DFT results

r²SCAN gives AgAu6Sn2 (#12) a mean Bader charge (Ag) of 0.17 e, a mean Bader charge (Au) of -0.29 e and a mean Bader charge (Sn) of 0.79 e.

r²SCAN gives Rb3BeF5 (#140) a mean Bader charge (Rb) of 0.90 e, a mean Bader charge (Be) of 1.78 e and a mean Bader charge (F) of -0.90 e.

r²SCAN predicts that La2Pd2GeBi (#187) has a mean Bader charge (La) of 1.62 e, a mean Bader charge (Pd) of -0.87 e, a mean Bader charge (Ge) of -0.88 e and a mean Bader charge (Bi) of -0.63 e.

r2SCAN+U gives CoSn2F11 (Ibam) a mean Bader charge (Co) of 2.05 e, a mean Bader charge (Sn) of 2.89 e and a mean Bader charge (F) of -0.71 e.

r2SCAN+rVV10 gives Hg2SnF6 (#2) a mean Bader charge (Hg) of 0.81 e, a mean Bader charge (Sn) of 2.83 e and a mean Bader charge (F) of -0.74 e.

r²SCAN gives Ra2LaIrO6 (#225) a mean Bader charge (Ra) of 1.62 e, a mean Bader charge (La) of 2.05 e, a mean Bader charge (Ir) of 2.04 e and a mean Bader charge (O) of -1.22 e.

r2SCAN+rVV10 predicts that Er7IrI12 (#148) has a mean Bader charge (Er) of 1.68 e, a mean Bader charge (Ir) of -3.35 e and a mean Bader charge (I) of -0.70 e.

r2SCAN+U gives Ag2CuP4O12 (C2/c) a mean Bader charge (Ag) of 0.77 e, a mean Bader charge (Cu) of 1.37 e, a mean Bader charge (P) of 3.87 e and a mean Bader charge (O) of -1.53 e.